DFT results

Within MS-B86bl, substitutional lead on the tin site in Ag₂HgSnSTe₃ (space group Cm) (1 of 4 replaced) (remark: doubtful: it includes the strain energy of another functional's geometry) is found to have a substitutional energy of 0.51 eV.

Substitutional hafnium on the indium site (site 2 of 4) in ordered In₀.₈Al₀.₂As₀.₆Sb₀.₄ (space group P1) (1 of 12 replaced) was studied in GGA-PBEsol (remark: doubtful), where its substitutional energy equals 0.92 eV.

Substitutional silver on the molybdenum site (next to 4 Nb and 4 W) in Nb₃W₂Mo₄ (space group P3̄m1) (1 of 16 replaced) was studied in GGA-PBEsol, where its substitutional energy equals 2.20 eV.

Zn substituting for Si (next to 1 Ge, 4 Mo, 4 Si and 1 W) in W2MoGe3Si3 (space group Fmm2) (1 in 12) was studied in PET-MAD-S 1.6 (machine-learned potential), where its substitutional energy equals 1.05 eV.

Within GGA-PBEsol, substitutional carbon on the nitrogen site (site 4 of 4) in ordered MgSn₀.₅Si₀.₅N₂ (space group P2₁) (1 of 16 replaced) is found to have a substitutional energy of 3.81 eV.

Substitutional silver on the platinum site (next to 6 Al, 2 Ni and 4 Pt) in Pt₃NiAl₂ (space group C2/m) (1 of 18 replaced) was studied in SOGGA, where its substitutional energy equals 1.40 eV.

Within GGA-PBEsol, substitutional zirconium on the hafnium site in CuBiHfS₄ (space group Imma) (1 of 4 replaced) is found to have a substitutional energy of -0.05 eV.

Within r2SCAN+rVV10, substitutional antimony on the tellurium site (site 2 of 2) in BiTe₂Br₄ (space group P1̄) (1 of 8 replaced) is found to have a substitutional energy of 0.25 eV.

Substitutional zirconium on the aluminum site in chalcopyrite AgAlSe₂ (1 of 10 replaced) was studied in DFT-LDA (remark: doubtful: it includes the strain energy of another functional's geometry), where its substitutional energy equals 0.56 eV.

Substitutional tungsten on the silicon site in Ta₂Si (space group I4/mcm) (1 of 8 replaced) was studied in AM05 (remark: doubtful: it includes the strain energy of another functional's geometry), where its substitutional energy equals 3.53 eV.

Within GGA-PBEsol, Pt substituting for Al in MnAl (space group P4/mmm) (1 in 16) is found to have a substitutional energy of -0.18 eV.

Substitutional barium on the lanthanum site in LaNiO₆At (space group P312) (1 of 6 replaced) was studied in PET-MAD-S 1.6 (machine-learned potential), where its substitutional energy equals 2.33 eV.